Task: estimate the optB88-vdW//rev-vdW-DF2 result for CH<sub>3</sub> on the TMM-covered Ru(0001) surface (2.9 TMM nm⁻²) (1.02 nm² cell, tmm: trimethylenemethane) (remark: the same calculation in rev-vdW-DF2 missed its lab check on clean surfaces).
Answer: adsorption energy E<sub>ads</sub> (negative = bound) -1.68 eV and adsorption energy difference from the bare surface (positive if weaker) 0.65 eV